{"compound": "TiN(111) slab capped by a complete layer of NH in place of the next N plane", "system": "surface Ti atom (bonded to 5 N, and to O of the adsorbate; 1.1 Å below the adsorbate-free surface's top heavy atom; one of 3 alike) beside reacted CO2 (turned into CHNO2 (with NH from the slab, on Ti)), coverage 1.08 per nm²", "method": "r2SCAN+rVV10", "remark": "an idealized termination; other products may be lower", "shortest bond length Ti-N [Å]": 2.02, "longest bond length Ti-N [Å]": 2.11, "bond length Ti-O (to the adsorbate) [Å]": 2.13}